DFT results

filled beta-cristobalite-type CsTaN2 in Fd-3m by HSE06+BSE => 589 nm refractive index with excitonic contributions included 2.802
BaGaH5 in P2_1 by G0W0+BSE => 589 nm refractive index with excitonic contributions included 2.064
AlB3N4 in P-43m, -1% uniaxial strain along [110] by HSE06+BSE => 589 nm refractive index with excitonic contributions included 2.195
ordered Mg1.5Zn0.5SnO4 in P-3m1 by HSE06+BSE => 589 nm refractive index with excitonic contributions included 2.025
AlBN2 in P3m1, at 2.5 GPa by HSE06+BSE => 589 nm refractive index with excitonic contributions included 2.318
ilmenite-type magnesium metagermanate in R-3 by HSE06+BSE => 589 nm refractive index with excitonic contributions included 1.904; vs measured: MgGeO3 (phase not stated): refractive index 1.759 (at 589 nm, greatest principal value)
ScInAlN3 in P3m1, at 2 GPa by HSE06+BSE => 589 nm refractive index with excitonic contributions included 2.784
Ca2ScTaO6 in P4/mmm by HSE06+BSE => 589 nm refractive index with excitonic contributions included 2.226
MgZn2S3 in R3m by HSE06+BSE => 589 nm refractive index with excitonic contributions included 2.426
BeMg3Te4 in Cm, -1.5% uniaxial strain along [010] by HSE06+BSE => 589 nm refractive index with excitonic contributions included 2.802
ordered Mg0.75Cd0.25O in Cmmm by HSE06+BSE => 589 nm refractive index with excitonic contributions included 1.971
MgBr2 in R-3m, on the lattice of MgCl2 by HSE06+BSE => 589 nm refractive index with excitonic contributions included 2.155
ordered In0.5Al1.5O3 in R-3 by HSE06+BSE => 589 nm refractive index with excitonic contributions included 1.868
aluminum nitride in F-43m, +4.5% uniaxial strain along [001], other dimensions held by G0W0+BSE => 589 nm refractive index with excitonic contributions included 2.206; vs measured: unstrained AlN (wurtzite, P63mc): refractive index 2.15 (300 K, infrared)
CdSnSiO5 in C2/c by HSE06+BSE => 589 nm refractive index with excitonic contributions included 1.882
BeZnS2 in P-4m2 by HSE06+BSE => 589 nm refractive index with excitonic contributions included 2.576